[RPBE//rev-vdW-DF2] SiH3N(CH3)2* dissociation to N(CH3)2* and SiH3* on the Si-terminated Mo3Si(110) surface at a precoverage of 7.4 Br nm⁻², simulation cell of 1.35 nm² in the surface plane: saddle-point energy with respect to the gaseous reactant = 4.91 eV
[rev-vdW-DF2] CH3CH2I(ads) → C2H5(ads) + I(ads) on Mo(110) at a N(CH3)2 precoverage of 4.5 nm⁻², simulation cell of 1.12 nm² in the surface plane (remark: this method missed its lab check on clean surfaces' barriers; the layer rearranges into a higher form than its reference, and a lower one may exist; the barrier may be too low, as DFT didn't follow the whole path; any barrier to entering the layer is left out): saddle-point energy with respect to the gaseous reactant = -0.53 eV